Simulation summary

- ScPt₂Al₂ [P2₁/m]: r²SCAN volume per atom 17.3 Å³/atom
- V₁₂RhPt₃ [Pmmm]: r²SCAN volume per atom 13.7 Å³/atom
- C19H15N3OS [P21]: r²SCAN+rVV10 volume per atom 10.2 Å³/atom
- Ba₄O₃ [R3̄m]: r²SCAN+rVV10 volume per atom 25.8 Å³/atom